Task: estimate the r2SCAN result for Mn₂V₃O₈ (space group C2/m).
Answer: formation energy -2.43 eV per atom

Q: What does PBEsol give for Nb₂Cr₂C₃ (space group C2/m)?
A: The formation energy is -0.45 eV per atom.

Q: What does r2SCAN give for BaZn₂Sn₂ (space group I4/mmm)?
A: The formation energy is -0.45 eV per atom.

Task: estimate the r2SCAN result for Sc6SiSe5 (space group C2/m).
Answer: formation energy -1.70 eV per atom

Task: estimate the r2SCAN result for Sc31RhAg32 (space group Im-3m).
Answer: formation energy -0.26 eV per atom

Task: estimate the r2SCAN result for UB4 (space group P4/mbm).
Answer: formation energy -0.56 eV per atom
Measurements on UB4 (P4/mbm) find a formation enthalpy of -245.6 kJ/mol (298 K).

Q: What does r2SCAN give for Sc₂SbTe (space group R-3m)?
A: The formation energy is -1.23 eV per atom.

Task: estimate the r2SCAN+rVV10 result for SrNiIn₄ (space group Cmcm).
Answer: formation energy -0.40 eV per atom